Computed values

Within DFT-r2SCAN, MnAg2SiSe4 (Pc, No. 7) is found to have a bulk modulus of 52 GPa.